Relaxed structures from a DFT study of these cases:
- an O vacancy with added H near the interface of amorphous HfO2 on amorphous InGaZnO4
- an O vacancy near the interface of amorphous HfO2 on amorphous InGaZnO4

They can include metastable forms and reference structures, such as a clean host or a free molecule. Learned potentials proposed many of the starting structures, and made any amorphous part.

A periodic cell (Ga20HHf40In20O159Zn20, charge +1), relaxed in r2SCAN:
260
Lattice="11 0 0 0 11 0 0 0 26.3517" pbc="T T T"
O 7.834 1.019 0.062
O 6.063 8.362 0.116
In 1.749 9.313 0.198
O 5.216 0.04 0.438
O 4.369 5.693 0.444
Ga 0.937 4.442 0.737
O 3.439 8.253 0.663
In 9.448 2.194 0.807
O 10.365 5.592 0.82
Zn 5.321 1.981 0.962
O 0.173 8.015 1.108
O 7.637 9.753 1.544
Zn 6.978 7.431 1.589
O 7.199 5.361 1.674
H 1.854 5.506 1.725
In 4.887 9.518 1.797
In 9.725 9.683 1.757
O 0.825 10.309 1.849
In 1.947 1.061 1.855
Zn 7.296 0.574 2.083
O 1.1 3.051 2.107
O 3.772 2.078 2.188
Ga 9.031 5.475 2.161
In 3.569 6.561 2.181
O 6.705 2.43 2.342
O 8.78 7.392 2.314
O 9.348 0.774 2.606
O 9.305 3.615 2.611
Ga 0.325 7.33 2.802
O 5.339 7.688 2.771
O 3.275 10.439 2.818
Zn 6.137 4.211 2.869
Zn 2.997 3.578 3.045
O 2.034 7.811 3.118
O 4.442 4.863 3.442
O 5.887 10.843 3.383
O 10.465 5.925 3.633
Ga 1.739 9.66 3.574
Zn 4.287 0.895 3.73
Zn 8.124 2.511 3.845
In 0.122 3.899 3.814
O 10.515 8.945 3.758
O 1.256 0.624 4.077
O 7.588 5.97 4.549
In 9.009 7.557 4.546
In 10.23 0.475 4.575
O 1.995 4.101 4.613
In 5.744 7.195 4.761
Ga 6.853 10.395 4.846
O 6.738 3.272 5.027
O 3.655 6.839 4.97
O 7.263 8.659 5.002
O 8.191 0.693 5.196
O 10.214 2.657 5.19
O 3.723 1.752 5.36
O 2.121 9.464 5.426
In 3.631 4.85 5.614
Ga 7.215 4.798 5.919
In 2.034 0.617 6.1
Zn 5.399 2.17 6.085
Ga 3.004 8.031 6.162
O 5.968 0.109 6.31
O 5.6 5.598 6.35
O 10.94 10.716 6.429
O 9.88 7.511 6.465
O 4.767 8.475 6.727
Zn 0.36 8.782 6.771
Ga 10.626 3.067 6.957
Ga 7.731 0.99 7.076
O 0.054 4.781 7.428
O 8.319 4.886 7.392
O 1.79 7.441 7.387
Ga 4.888 10.151 7.477
O 0.983 1.904 7.595
O 3.235 4.494 7.617
Ga 9.729 6.106 7.601
O 9.185 2.166 7.75
O 6.462 2.262 7.694
O 3.148 10.73 7.711
Zn 5.561 6.971 7.754
O 8.454 10.578 8.017
Zn 1.708 5.63 8.139
In 10.385 0.382 8.417
O 7.212 7.266 8.689
O 0.586 9.547 8.808
In 7.789 3.47 8.939
O 5.766 10.43 9.034
Zn 2.011 2.279 9.162
Ga 4.182 4.536 9.29
O 4.503 6.443 9.268
O 10.264 6.688 9.325
In 7.56 9.197 9.259
Ga 2.37 10.003 9.262
Zn 5.489 1.397 9.451
O 3.925 2.672 9.548
O 6.087 4.475 10.021
O 3.646 8.912 9.988
O 2.382 5.414 10.121
Ga 10.892 8.355 10.071
O 2.131 0.474 10.279
O 7.167 1.96 10.279
O 10.083 0.924 10.383
O 9.038 3.976 10.567
In 6.327 6.594 10.568
Ga 3.151 7.152 10.555
O 9.266 9.047 10.596
Ga 9.63 5.704 10.779
O 1.335 2.768 10.939
O 1.392 7.933 11.064
O 6.478 8.774 11.081
Ga 4.913 9.841 11.114
O 5.042 0.669 11.305
In 8.315 0.656 11.366
Zn 0.628 0.618 11.556
In 3.372 1.84 11.576
Ga 1.694 4.417 11.65
O 8.182 6.442 11.617
Zn 6.732 3.33 11.713
O 10.993 5.228 11.911
O 4.538 6.75 11.884
O 3.494 3.925 12.127
In 9.851 3.242 12.448
In 8.578 8.451 12.554
O 0.259 9.952 12.554
O 4.215 9.409 12.784
O 7.92 2.173 12.884
Ga 4.454 5.23 12.892
Ga 1.048 8.335 12.963
O 8.054 10.504 13.021
O 6.181 4.534 13.145
O 10.765 1.56 13.183
O 2.628 1.011 13.323
O 2.006 6.698 13.435
O 10.383 7.491 13.361
Zn 5.509 8.253 13.49
O 1.169 3.918 13.586
Zn 7.755 5.793 13.718
O 7.209 7.623 13.838
O 9.379 4.607 13.986
Zn 10.27 10.721 13.958
Hf 0.215 5.731 14.128
Zn 3.272 10.324 14.155
Hf 1.419 2.123 14.464
Hf 7.413 0.972 14.623
O 4.249 5.518 14.719
O 1.841 8.862 14.732
O 5.646 2.26 15.061
Hf 2.982 7.141 15.261
O 4.706 8.217 15.322
Hf 5.665 4.239 15.398
O 8.961 10.883 15.386
O 0.659 0.318 15.513
O 8.42 2.36 15.719
O 7.338 5.207 15.682
O 6.084 10.834 15.721
O 2.87 2.618 15.84
O 1.64 5.665 15.821
O 0.078 2.796 15.925
O 10.19 6.02 15.912
O 3.342 10.735 16.058
Hf 9.186 4.269 16.196
Hf 4.518 1.265 16.518
Hf 9.991 1.159 16.573
Hf 1.304 9.741 16.712
Hf 5.838 9.042 16.771
O 7.516 8.051 16.924
O 2.399 7.86 17.132
O 10.802 8.265 17.129
O 5.374 4.277 17.332
Hf 0.596 6.416 17.44
Hf 1.762 3.353 17.476
O 10.884 4.341 17.648
O 10.476 10.61 17.827
O 5.088 7.408 17.908
O 5.849 1.47 18.033
O 8.308 4.617 17.966
Hf 6.749 6.111 18.138
Hf 9.039 8.759 18.134
O 9.329 1.99 18.303
O 3.465 2.275 18.258
O 2.245 10.268 18.351
O 2.113 5.142 18.548
O 5.099 9.924 18.52
O 7.957 10.408 18.559
O 1.021 1.99 18.666
Hf 3.544 8.5 19
Hf 5.215 3.216 19.142
O 8.12 7.184 19.193
Hf 9.831 3.79 19.303
O 10.592 6.122 19.319
Hf 9.662 0.432 19.642
Hf 6.306 0.253 19.738
Hf 2.551 0.846 19.677
O 5.841 5.293 19.692
O 1.667 7.769 19.683
O 9.979 8.919 19.978
O 6.839 2.505 20.16
O 4.552 1.272 20.371
Hf 1.39 5.761 20.366
O 8.642 4.79 20.548
O 0.502 0.174 20.62
O 2.987 9.922 20.612
O 0.427 4.033 20.739
O 4.267 7.6 20.654
O 9.68 2.214 20.771
O 4.152 3.831 20.774
O 8.103 0.169 20.924
Hf 9.266 6.704 20.904
Hf 0.8 9.12 21.027
O 2.262 1.994 21.389
O 5.978 9.919 21.442
Hf 4.682 5.716 21.568
Hf 7.544 3.539 21.724
O 0.168 7.024 21.75
Hf 0.373 2.24 21.876
O 7.901 7.821 21.862
O 2.558 5.932 21.979
Hf 4.178 9.214 22.238
Hf 4.119 2.335 22.302
O 6.519 5.199 22.277
Hf 7.887 9.775 22.387
O 2.078 8.688 22.603
O 10.062 9.551 22.575
O 4.012 0.219 22.831
O 6.161 2.411 22.866
O 8.967 5.639 22.887
O 5.089 7.378 23.092
O 4.158 4.284 23.192
O 8.705 2.912 23.266
Hf 1.537 6.956 23.435
O 0.607 0.824 23.472
O 0.393 3.395 23.546
Hf 7.249 6.712 23.554
O 8.51 0.133 24.001
O 7.249 8.755 24.116
O 3.271 2.132 24.301
Hf 9.713 4.421 24.359
Hf 10.393 10.422 24.358
O 6.117 0.286 24.531
Hf 7.307 1.965 24.54
O 3.953 9.258 24.516
O 0.1 6.027 24.595
O 2.955 6.327 24.698
Hf 4.125 0.238 24.843
O 5.886 5.812 24.885
O 0.605 8.637 24.885
Hf 1.208 2.079 25.019
Hf 4.021 4.333 25.156
O 8.469 6.341 25.278
Hf 4.575 7.403 25.302
O 5.602 3.048 25.712
O 8.289 3.547 25.652
Hf 7.24 10.001 25.783
O 10.776 0.818 25.948
Hf 10.146 7.266 25.862
O 9.287 9.27 25.896
O 10.811 3.348 26.006
O 2.279 3.723 26.003
O 2.385 0.402 26.104
Zn 6.873 4.796 26.212

A periodic cell (Ga20HHf40In20O159Zn20, charge +1), relaxed in r2SCAN:
260
Lattice="11 0 0 0 11 0 0 0 26.3517" pbc="T T T"
O 7.917 1.07 0.067
O 6.035 8.433 0.126
In 1.69 9.483 0.235
O 4.413 5.797 0.323
O 5.217 0.095 0.447
O 3.351 8.348 0.592
Ga 1.125 4.367 0.742
In 9.565 2.308 0.822
O 10.743 5.675 0.822
Zn 5.236 2.027 0.923
O 10.946 8.154 1.251
O 7.661 9.785 1.531
Zn 6.84 7.424 1.593
O 7.013 5.348 1.716
In 9.722 9.911 1.717
H 10.671 5.877 1.774
In 4.846 9.555 1.794
In 1.968 1.222 1.872
In 3.254 6.619 1.91
O 0.805 10.46 1.878
O 0.703 2.912 1.954
Zn 7.255 0.58 2.063
O 3.714 2.401 2.193
O 6.587 2.343 2.396
O 8.555 7.341 2.501
O 9.294 0.92 2.671
O 9.192 3.73 2.688
O 5.096 7.647 2.692
O 3.312 10.689 2.714
Zn 6.008 4.065 2.783
Zn 3.024 4.166 2.782
Ga 8.576 5.492 2.784
Ga 0.204 7.636 3.024
O 1.951 8.049 3.145
O 5.838 10.841 3.4
O 10.529 5.985 3.521
Ga 1.935 9.858 3.631
Zn 4.369 1.167 3.666
In 0.097 3.888 3.782
O 4.676 4.841 3.793
Zn 8.175 2.407 3.851
O 10.233 9.108 3.857
O 1.259 0.64 4.147
O 2.003 3.991 4.445
O 7.762 5.766 4.532
In 10.227 0.361 4.633
In 5.454 6.857 4.585
In 8.784 7.705 4.667
Ga 6.698 10.255 4.88
O 6.893 8.456 5.007
O 3.429 6.667 5.145
O 10.194 2.612 5.169
O 6.907 3.044 5.177
O 8.187 0.398 5.258
O 3.752 1.869 5.395
O 2.413 9.587 5.421
In 3.549 4.609 5.672
Ga 7.227 4.663 5.934
In 2.09 0.647 6.152
Zn 5.439 2.081 6.155
Ga 2.941 8.014 6.229
O 5.643 5.527 6.329
O 5.912 0.021 6.365
O 9.752 7.524 6.511
O 0.008 10.658 6.492
Ga 10.59 3.058 6.933
O 4.653 8.401 6.891
Zn 0.234 8.763 6.933
Ga 7.73 0.883 7.079
O 0.015 4.789 7.383
O 8.294 4.831 7.432
O 1.66 7.485 7.428
O 0.969 1.925 7.597
Ga 9.661 6.085 7.63
Ga 4.837 10.079 7.561
O 9.176 2.113 7.729
O 3.153 4.457 7.68
Zn 5.599 6.911 7.715
O 6.469 2.142 7.772
O 3.152 10.801 7.813
O 8.483 10.524 8.076
Zn 1.655 5.649 8.153
In 10.394 0.397 8.454
O 7.241 7.212 8.695
O 0.557 9.563 8.897
In 7.791 3.402 8.962
O 5.772 10.373 9.094
Zn 2.004 2.298 9.165
Ga 4.163 4.516 9.325
O 4.521 6.402 9.269
O 10.263 6.679 9.335
In 7.565 9.143 9.289
Ga 2.35 10.006 9.315
Zn 5.494 1.361 9.473
O 3.922 2.651 9.562
O 6.09 4.428 10.046
O 3.636 8.894 9.989
O 2.369 5.425 10.131
Ga 10.883 8.34 10.133
O 2.114 0.48 10.324
O 7.171 1.925 10.327
O 10.074 0.942 10.418
O 9.067 3.951 10.552
In 6.334 6.544 10.562
Ga 3.164 7.14 10.559
O 9.255 9.026 10.646
Ga 9.63 5.683 10.783
O 1.318 2.781 10.938
O 1.401 7.922 11.09
O 6.479 8.721 11.109
Ga 4.929 9.822 11.097
O 5.04 0.651 11.323
In 8.314 0.611 11.391
Zn 0.62 0.609 11.581
In 3.371 1.828 11.575
O 8.182 6.405 11.635
Zn 6.718 3.288 11.736
Ga 1.696 4.419 11.654
O 10.992 5.226 11.92
O 4.548 6.731 11.891
O 3.505 3.919 12.102
In 9.861 3.218 12.43
In 8.571 8.423 12.59
O 0.254 9.939 12.566
O 4.211 9.385 12.763
O 7.935 2.153 12.904
Ga 4.459 5.21 12.895
Ga 1.058 8.329 12.977
O 8.051 10.478 13.055
O 10.776 1.553 13.204
O 6.184 4.51 13.157
O 2.648 1.006 13.332
O 2.015 6.685 13.44
O 10.391 7.481 13.373
Zn 5.504 8.211 13.448
O 1.197 3.916 13.58
Zn 7.77 5.764 13.708
O 7.199 7.588 13.859
O 9.397 4.581 13.988
Zn 10.28 10.706 13.975
Hf 0.224 5.718 14.124
Zn 3.301 10.312 14.141
Hf 1.437 2.122 14.459
Hf 7.434 0.968 14.634
O 4.257 5.503 14.719
O 1.855 8.857 14.728
O 5.666 2.259 15.063
Hf 2.995 7.129 15.254
O 4.714 8.208 15.299
Hf 5.684 4.236 15.394
O 8.98 10.879 15.406
O 0.679 0.32 15.513
O 8.442 2.358 15.73
O 7.358 5.204 15.686
O 6.093 10.832 15.713
O 2.893 2.618 15.831
O 1.653 5.65 15.819
O 0.105 2.803 15.924
O 10.2 6.02 15.906
O 3.36 10.726 16.044
Hf 9.203 4.266 16.195
Hf 4.533 1.26 16.507
Hf 10.02 1.166 16.575
Hf 5.851 9.037 16.738
Hf 1.331 9.743 16.698
O 7.537 8.065 16.911
O 2.416 7.858 17.121
O 10.82 8.276 17.11
O 5.393 4.302 17.327
Hf 0.609 6.423 17.423
Hf 1.784 3.367 17.459
O 10.904 4.349 17.643
O 10.503 10.617 17.831
O 5.107 7.415 17.891
O 5.878 1.486 18.009
O 8.329 4.63 17.972
Hf 6.778 6.125 18.116
Hf 9.063 8.777 18.116
O 3.494 2.287 18.241
O 9.36 2.009 18.3
O 2.274 10.271 18.337
O 2.141 5.158 18.527
O 5.124 9.938 18.49
O 7.989 10.429 18.548
O 1.053 1.989 18.644
Hf 3.574 8.51 18.977
Hf 5.244 3.232 19.118
O 8.147 7.202 19.173
Hf 9.847 3.819 19.3
O 10.62 6.14 19.304
Hf 9.686 0.455 19.632
Hf 2.584 0.859 19.649
Hf 6.334 0.269 19.704
O 5.882 5.312 19.682
O 1.7 7.788 19.668
O 10.007 8.913 19.97
O 6.872 2.524 20.131
O 4.589 1.289 20.343
Hf 1.425 5.778 20.34
O 0.525 0.192 20.605
O 8.694 4.826 20.576
O 4.3 7.622 20.635
O 3.009 9.938 20.598
O 4.188 3.854 20.75
O 0.471 4.044 20.694
O 9.698 2.24 20.768
O 8.125 0.195 20.907
Hf 9.3 6.76 20.886
Hf 0.837 9.138 21.004
O 2.307 2.008 21.352
O 6.004 9.943 21.416
Hf 4.732 5.738 21.542
Hf 7.565 3.552 21.702
O 0.209 7.05 21.722
Hf 0.419 2.264 21.828
O 7.914 7.871 21.835
O 2.594 5.947 21.951
Hf 4.209 9.244 22.212
Hf 4.166 2.353 22.268
O 6.578 5.238 22.257
Hf 7.896 9.819 22.373
O 2.095 8.72 22.602
O 10.072 9.575 22.568
O 4.067 0.245 22.795
O 6.203 2.431 22.855
O 9.031 5.75 22.902
O 5.126 7.403 23.066
O 4.227 4.318 23.164
O 8.728 2.989 23.269
O 0.631 0.866 23.436
Hf 1.575 6.973 23.398
O 0.453 3.45 23.473
Hf 7.313 6.756 23.531
O 8.52 0.196 23.965
O 7.257 8.793 24.116
O 3.29 2.142 24.223
Hf 9.796 4.465 24.32
Hf 10.393 10.486 24.325
O 4.007 9.306 24.466
O 6.144 0.349 24.551
Hf 7.346 2.029 24.566
O 0.134 6.111 24.59
O 3.005 6.361 24.64
Hf 4.151 0.277 24.811
O 5.981 5.854 24.852
O 0.621 8.722 24.931
Hf 1.252 2.116 24.964
Hf 4.127 4.391 25.124
Hf 4.621 7.453 25.229
O 8.542 6.402 25.343
O 5.656 3.074 25.687
O 8.376 3.605 25.671
O 9.29 9.347 25.848
Hf 7.256 10.053 25.776
O 10.805 0.883 25.912
O 10.898 3.459 25.901
Hf 10.198 7.375 25.867
O 2.425 3.673 26.003
O 2.421 0.498 26.096
Zn 7.042 4.928 26.197

A periodic cell (Ga20HHf40In20O159Zn20, charge +1), relaxed in r2SCAN:
260
Lattice="11 0 0 0 11 0 0 0 26.3517" pbc="T T T"
O 7.87 1.118 0.04
O 6.035 8.41 0.117
In 1.746 9.335 0.194
O 5.259 0.049 0.43
Ga 0.721 4.354 0.615
O 3.449 8.236 0.686
In 9.578 2.074 0.937
O 10.271 5.615 0.855
Zn 5.352 1.989 0.984
O 3.963 5.126 1.025
O 0.2 7.986 1.06
O 7.664 9.78 1.523
Zn 7.071 7.621 1.615
H 1.6 5.504 1.675
O 7.231 5.496 1.717
In 4.859 9.585 1.819
O 0.805 10.292 1.845
In 1.94 1.061 1.932
O 0.754 2.858 1.867
In 9.744 9.575 1.862
Zn 7.315 0.573 2.123
O 3.764 2.075 2.184
Ga 9.006 5.506 2.349
Ga 0.624 6.732 2.337
O 6.708 2.397 2.367
In 3.69 6.676 2.43
O 8.86 7.493 2.371
Zn 3.411 3.917 2.506
O 9.324 0.776 2.651
O 9.269 3.626 2.662
O 5.441 7.792 2.797
Zn 6.344 4.183 2.864
O 3.227 10.411 2.862
O 1.96 7.738 3.086
O 5.88 10.849 3.413
O 4.821 4.92 3.646
O 10.551 5.88 3.593
Ga 1.612 9.577 3.557
In 0.243 3.784 3.741
Zn 4.261 0.927 3.752
Zn 8.232 2.445 3.914
O 10.471 9.283 3.924
O 1.27 0.685 4.09
O 2.213 4.27 4.055
O 7.826 5.919 4.513
In 9.224 7.609 4.545
In 10.256 0.361 4.619
In 5.903 7.092 4.725
O 3.738 6.822 4.866
Ga 6.874 10.339 4.852
O 7.364 8.616 4.975
O 6.89 3.203 5.12
O 8.227 0.639 5.225
O 10.304 2.645 5.18
O 3.754 1.805 5.398
O 2.121 9.423 5.388
In 3.713 4.747 5.469
Ga 7.35 4.785 5.904
In 2.071 0.606 6.091
Zn 5.464 2.157 6.09
Ga 3.069 8 6.074
O 5.997 0.077 6.312
O 5.742 5.619 6.316
O 9.986 7.511 6.487
O 0.03 10.72 6.501
O 4.808 8.451 6.687
Zn 0.466 8.781 6.792
Ga 10.658 3.053 6.954
Ga 7.764 0.958 7.083
O 0.146 4.77 7.371
O 8.411 4.87 7.414
O 1.897 7.423 7.351
O 3.337 4.486 7.489
Ga 4.917 10.112 7.469
O 1.034 1.921 7.593
Ga 9.822 6.085 7.593
O 9.223 2.147 7.747
O 6.491 2.211 7.731
Zn 5.607 6.961 7.722
O 3.177 10.697 7.693
O 8.495 10.566 8.047
Zn 1.81 5.608 8.055
In 10.43 0.369 8.439
O 7.237 7.255 8.698
O 0.63 9.508 8.832
In 7.826 3.444 8.937
O 5.786 10.39 9.036
Zn 2.039 2.255 9.164
Ga 4.237 4.509 9.217
O 4.533 6.413 9.227
O 10.3 6.658 9.328
In 7.595 9.178 9.268
Ga 2.41 9.979 9.252
Zn 5.522 1.368 9.44
O 3.949 2.665 9.523
O 6.123 4.452 9.994
O 3.673 8.881 9.989
O 2.414 5.37 10.059
Ga 10.928 8.317 10.082
O 2.168 0.451 10.273
O 7.195 1.94 10.295
O 10.115 0.902 10.401
In 6.346 6.571 10.549
Ga 3.174 7.112 10.515
O 9.078 3.943 10.568
O 9.303 9.012 10.609
Ga 9.655 5.676 10.773
O 1.355 2.734 10.941
O 1.426 7.88 11.076
O 6.511 8.755 11.095
Ga 4.937 9.814 11.112
O 5.061 0.646 11.293
In 8.339 0.63 11.371
Zn 0.667 0.586 11.56
In 3.4 1.825 11.568
Ga 1.714 4.398 11.608
O 8.198 6.401 11.613
Zn 6.747 3.3 11.711
O 0.029 5.215 11.901
O 4.551 6.721 11.853
O 3.495 3.908 12.125
In 9.881 3.213 12.443
In 8.588 8.415 12.55
O 0.312 9.934 12.572
O 4.244 9.392 12.792
O 7.939 2.146 12.894
Ga 4.461 5.215 12.88
Ga 1.072 8.304 12.965
O 8.108 10.477 13.034
O 6.179 4.502 13.134
O 10.786 1.532 13.189
O 2.662 0.996 13.324
O 10.403 7.464 13.355
O 2.024 6.676 13.464
Zn 5.528 8.235 13.505
O 1.181 3.894 13.579
Zn 7.764 5.753 13.681
O 7.221 7.587 13.835
Zn 10.268 10.695 13.945
O 9.4 4.584 13.975
Hf 0.234 5.7 14.124
Zn 3.281 10.299 14.156
Hf 1.438 2.104 14.453
Hf 7.436 0.963 14.63
O 4.261 5.51 14.708
O 1.851 8.838 14.754
O 5.663 2.254 15.07
Hf 2.986 7.114 15.284
O 4.708 8.198 15.337
Hf 5.667 4.231 15.399
O 8.982 10.882 15.398
O 0.679 0.308 15.525
O 7.347 5.177 15.642
O 8.444 2.355 15.713
O 6.095 10.826 15.729
O 2.886 2.615 15.833
O 0.108 2.804 15.92
O 1.65 5.625 15.852
O 10.2 6.008 15.902
O 3.361 10.714 16.063
Hf 9.175 4.271 16.19
Hf 4.512 1.262 16.506
Hf 10.018 1.167 16.573
Hf 1.29 9.718 16.709
Hf 5.815 9.05 16.784
O 7.486 8.044 16.94
O 10.782 8.255 17.141
O 2.381 7.838 17.153
O 5.381 4.312 17.346
Hf 0.579 6.404 17.45
Hf 1.742 3.362 17.452
O 10.857 4.338 17.658
O 10.443 10.598 17.835
O 5.057 7.411 17.937
O 5.821 1.483 18.034
O 8.284 4.649 17.963
Hf 9.013 8.756 18.138
Hf 6.708 6.116 18.175
O 9.306 2.009 18.276
O 3.443 2.3 18.253
O 2.231 10.249 18.349
O 5.069 9.929 18.537
O 1.006 1.95 18.599
O 2.079 5.144 18.575
O 7.924 10.403 18.566
Hf 3.512 8.496 19.013
Hf 5.171 3.228 19.143
O 8.072 7.201 19.221
Hf 9.779 3.821 19.308
O 10.558 6.121 19.336
Hf 9.614 0.453 19.615
Hf 2.521 0.855 19.645
Hf 6.266 0.264 19.737
O 5.829 5.291 19.746
O 1.638 7.773 19.713
O 9.941 8.861 19.996
O 6.807 2.532 20.142
O 4.52 1.305 20.36
Hf 1.346 5.762 20.392
O 0.448 0.166 20.602
O 8.607 4.824 20.581
O 2.949 9.947 20.625
O 9.656 2.218 20.718
O 0.393 4.027 20.727
O 4.231 7.611 20.681
O 4.103 3.868 20.791
O 8.065 0.186 20.92
Hf 9.228 6.754 20.919
Hf 0.753 9.119 21.047
O 2.219 1.998 21.346
O 5.933 9.948 21.442
Hf 4.613 5.737 21.599
Hf 7.444 3.587 21.709
Hf 0.327 2.212 21.838
O 0.133 7.02 21.784
O 7.832 7.845 21.901
O 2.511 5.938 22.028
Hf 4.125 9.295 22.235
Hf 4.048 2.377 22.302
O 6.426 5.236 22.371
Hf 7.843 9.821 22.401
O 2.047 8.681 22.614
O 10.015 9.534 22.566
O 3.993 0.288 22.832
O 6.085 2.455 22.843
O 8.879 5.71 22.908
O 5.027 7.422 23.133
O 8.668 2.871 23.156
O 4.086 4.316 23.259
O 0.559 0.807 23.437
O 0.345 3.378 23.49
Hf 1.506 6.961 23.488
Hf 7.164 6.782 23.562
O 8.488 0.122 24.01
O 7.133 8.814 24.114
Hf 9.65 4.38 24.236
O 3.147 2.149 24.263
Hf 10.362 10.404 24.358
O 6.107 0.319 24.513
Hf 7.241 2.037 24.534
O 3.894 9.385 24.498
O 0.02 6.013 24.591
Hf 4.124 0.374 24.861
O 2.921 6.417 24.855
O 0.588 8.623 24.87
Hf 1.136 2.055 24.983
O 5.632 5.852 25.135
Hf 3.969 4.346 25.228
Hf 4.522 7.611 25.247
O 8.32 6.513 25.311
O 8.071 3.74 25.406
O 5.428 2.901 25.636
Hf 10.089 7.294 25.837
Hf 7.236 10.072 25.779
O 10.8 0.755 25.933
O 10.578 3.306 25.88
O 2.096 3.765 25.893
O 9.267 9.265 25.878
O 2.404 0.411 26.134
Zn 7.031 5.097 26.225
